First-principles data

According to SevenNet-l3i5 (machine-learned potential), CoNi<sub>6</sub>Cu<sub>5</sub> (space group No. 71) has an E<sub>f</sub> of 0.03 eV/atom.
At the PBEsol level, FeIn2 (space group Fddd) (remark: not the ground state) shows a near-Fermi-level density of states (DOS, window half-width ≈ 0.2 eV) of 0.858 states/eV per atom, a near-E<sub>F</sub> spin polarization of -54.37 % and a largest atomic spin magnetic moment of 2.053 μ_B.
At the WC level, La2Mg5Si3 (space group P4mm) shows an E<sub>f</sub> of -0.39 eV/atom.
According to HSE06, Ge<sub>4</sub>SPoTe<sub>2</sub> (space group No. 42) (+1.6% (001) biaxial strain) has a calculated minimum direct energy gap of 0.567 eV, a strain energy of 3.322 meV atom⁻¹ and a half-trace of the in-plane stress tensor (compression negative) of 1.260 GPa.